First-principles data

[DFT-PBEsol] low-cristobalite SiO₂(101) (single-silanol coverage: 4.9 nm⁻²), band of the bend of OH bonded to Zr (2 modes per cell) at the reacting site before the step Zr-O-H* + Hf(NMe2)4 → Zr-O-Hf(NMe2)3* + HNMe2 (earlier: ZrCl4 binds at O-H and loses Cl as HCl, then H2O replaces the grafted group's Cl with OH, releasing HCl (three times)), cell area 1.6 nm² (remark: not checked against measurements; less sure, as it couples to atoms that were held): IR intensity per cell with the field normal to the surface = 3.9 km/mol